Mg7Al22O40 (space group Cm) by r²SCAN -> modulus of rigidity 112 GPa, tensile modulus 284 GPa
Cs2BaU2O7 (space group I4/mmm) by r2SCAN+U -> modulus of rigidity 34 GPa, tensile modulus 88 GPa
Cr2W2N3 (space group P-3m1) by r²SCAN -> modulus of rigidity 161 GPa, tensile modulus 412 GPa
Mg12Ni3O16 (space group I4/mmm) by r2SCAN+U -> modulus of rigidity 118 GPa, tensile modulus 286 GPa
TaWCo4B2 (space group Amm2) by r²SCAN -> modulus of rigidity 157 GPa, tensile modulus 396 GPa
CoFe2In3AlO10 (space group P2/m) by r2SCAN+U -> modulus of rigidity 73 GPa, tensile modulus 194 GPa
Fe3CoAl4 (space group I4/mmm) by r²SCAN -> modulus of rigidity 88 GPa, tensile modulus 217 GPa
Ti4MoNi3 (space group Cmmm) by r²SCAN -> modulus of rigidity 51.1 GPa, tensile modulus 139 GPa
Fe2Pd3CuAl6 (space group P-3m1) by r²SCAN -> modulus of rigidity 67 GPa, tensile modulus 174 GPa
NbVO5 (space group Pmn2_1) by r²SCAN -> modulus of rigidity 46 GPa, tensile modulus 122 GPa
Ba2ZrMoO6 (space group P4/mmm) by r2SCAN+U -> modulus of rigidity 97 GPa, tensile modulus 245 GPa
Si3As4 (space group P-43m) by r²SCAN -> modulus of rigidity 46 GPa, tensile modulus 113 GPa
Ta2MnB4 (space group Immm) by r²SCAN -> modulus of rigidity 178 GPa, tensile modulus 433 GPa
RbLiO2 (space group C2/m) by r²SCAN -> modulus of rigidity 21 GPa, tensile modulus 54 GPa
(H3O)Fe2O(AsF6)4F (space group Pm) by r2SCAN+U+rVV10 -> modulus of rigidity 12 GPa, tensile modulus 31 GPa
Nd2MgSnO6 (space group P21/c) by r²SCAN -> modulus of rigidity 79 GPa, tensile modulus 204 GPa